DFT results

CuGd₂RbTe₄ (Cmcm) | r²SCAN+rVV10 | site magnetic moment (max.): 7.01 μ_B | magnetization: 0.00 T | E(lowest non-FM order) − E(FM): -5 meV per magnetic atom
CaSb4O8 (P-1) | DD-r²SCANH with spin-orbit coupling | theoretical band gap: 3.27 eV
monoclinic LiMnO₂ | r2SCAN | modulus of rigidity: 69 GPa | Young's modulus: 172 GPa
WC-type NNb | r2SCAN | formation energy from the elements: -1.33 eV per atom [measured: NNb (hexagonal): formation enthalpy -56.8 kcal/mol]
low-temperature Cu₇PS₆ | HSE06 | volume per atom: 16.3 Å3/atom
Cd₅Se₄Te (I4̄), (211) surface plane | r²SCAN+rVV10 | surface energy per unit area: 0.58 J/m^2
HfSc (P6̄m2), compare: elements | RPBE | bandgap computed using the RPBE functional: 0.00 eV
CdMg₂Se₃ (Cmc2₁) | r²SCAN+U, scaled to measurement | Mn²⁺ luminescence energy from r2SCAN+U: 2.35 eV
NiB31N32 (C2) | r²SCAN+rVV10 | volume per atom: 9.0 Å3/atom
LaMnRuGe2 (I-4m2) | r2SCAN | modulus of rigidity: 64 GPa | Young's modulus: 161 GPa
F₄₈Ga₈RhTa₇ (P1) | r2SCAN | B0: 6 GPa
RbAlO2 (Fd-3m) | DD-r²SCANH with spin-orbit coupling | theoretical band gap: 7.32 eV
AgCdCuSe₄Sn (I4̄) | r²SCAN+rVV10 | volume per atom: 25.8 Å3/atom
Zn2GeS4 (I-42m) | HSE06 | theoretical band gap: 3.62 eV
Sr8Pd23MoO32 (I-4m2), (101) surface | r2SCAN | surface energy per unit area: 1.42 J/m^2
GaMnNi₂ (Fm3̄m) | r2SCAN | mean surface energy of the equilibrium morphology: 1.676 J/m^2 | equilibrium morphology flatness: 1 | equilibrium crystal shape (ECS) elongation: 1 | ECS sphericity: 0.92 | nanoparticle formation energy (size 5 nm): -0.215 eV per atom